First-principles data

At the DFT-r2SCAN level, Si-on-C substitution in the Si core of the 90° partial dislocation (Shockley type) in cubic carborundum (SiC) (F-43m, No. 216) (Burgers vector 1/6⟨112⟩, line along ⟨110⟩, glide plane (111), core structure: glide set, with the double-period reconstruction, one defect per 12.3 Å of line) (remark: not checked against measurements) shows a transition level above the bulk valence band (+2/0, at the core) of 0.74 eV and a transition level above the bulk valence band (+1/0, in the bulk) of 0.12 eV.